First-principles data

- BaSrCu2P2 [P-3m1, #164]: r2SCAN EFG tensor eigenvalue V_zz for Ba -11.1 ×10²¹ V/m², η_Q(Ba) 0.00, size of the Ba NMR quadrupolar coupling C_Q 63.2 MHz, highest Ba NQR frequency 31.6 MHz, EFG tensor eigenvalue V_zz for Sr -2.56 ×10²¹ V/m², η_Q(Sr) 0.00
- Rb2YPaSe4 [P2/m, #10]: r2SCAN+rVV10 ρ × λ (worst axis) 219 ×10⁻¹⁶ Ω m²
- La2MgPt3P4 [P-4m2, #115]: r2SCAN color coordinate L* 71, CIELAB red-green coordinate a* 0.00, CIE b* -1, metric chroma C*_ab 1
- Ba2NiSn3 [Fmmm]: r2SCAN N(E_F) 0.63 per eV per atom
- YCo3Ge2 [P6/mmm, #191]: r2SCAN real part of the dielectric constant at a wavelength of 633 nm -0.62, ε″(633 nm) 14
- PuNi3-type GdFe3 [R-3m]: r2SCAN average QTAIM atomic volume of Gd 17.4 Å^3, average QTAIM atomic volume of Fe 15.5 Å^3
- Gd2Fe2I [P6_3/mmc, #194]: r2SCAN I 5p orbital occupancy per atom 5.3, band center ε_5p − E_F of occupied I states -4.94 eV
- TlPu(SO4)2 [C2/m, #12]: r2SCAN electron mass parallel to the b-axis 6.0 m_e, electron m* at 4° relative to the a axis 25 m_e